First-principles data

An In atom (bonded to 6 O; 3.86 Å from the defect) at an O vacancy holding one H (charge +1; as H on metal; the missing O was bonded to 2 Ga and 1 Zn; nearest metals Ga at 1.7 Å, Zn at 2.1 Å, Ga at 2.8 Å, Zn at 2.9 Å and In at 3.4 Å) in amorphous 2:1:2 indium-gallium-zinc oxide was studied in HSE06 on r2SCAN geometries (remark: such values missed their lab check, which had only other elements; a learned potential made the glass; includes a lasting rearrangement of the glass), where its ¹¹⁵In C_Q equals 213 MHz.
An In atom (bonded to 6 O; 3.24 Å from the defect) at two interstitial H from a split H2 (charge 0; as one H on metal and a hydroxyl; the metals nearest to either H are In at 1.9 Å, In at 2.1 Å, In at 2.6 Å, In at 2.6 Å and In at 3.1 Å) in amorphous In2O3 was studied in HSE06 on r2SCAN geometries (remark: such values missed their lab check, which had only other elements; a learned potential made the glass; includes a lasting rearrangement of the glass; the sign means little, as η is near 1), where its ¹¹⁵In C_Q equals 153 MHz.